1. GaMoO4 in I41md: r2SCAN+U density 5.99 g/cm³, energy above competing phases 20 meV/atom
2. Ag<sub>3</sub>Hg<sub>2</sub>In<sub>3</sub>Te<sub>8</sub> in No. 81: r2SCAN density 6.30 g/cm³, energy above competing phases 2 meV/atom, cohesive energy 2.51 eV/atom
3. Cu<sub>2</sub>O<sub>5</sub>S<sub>2</sub>Sc<sub>2</sub>Sr<sub>3</sub> in No. 139: r2SCAN+rVV10 density 4.89 g/cm³, cohesive energy 5.77 eV/atom
4. Hf<sub>2</sub>IrN<sub>2</sub> in No. 164: r2SCAN density 13.06 g/cm³, energy above competing phases 516 meV/atom, cohesive energy 6.99 eV/atom, states at Fermi level 0.22 per eV per atom